DFT results

compound & symmetry & system & theory & integrated spin density summed over all B sites [electrons] & integrated spin density summed over all Cu sites [electrons] & integrated spin density summed over all N sites [electrons] \\
\hline
BN & F-43m & Cu on B's site, charge 0, spin 1, about C2v symmetry & DD-PBE0 on HSE06 geometries & 0.01 & 0.80 & 1.19 \\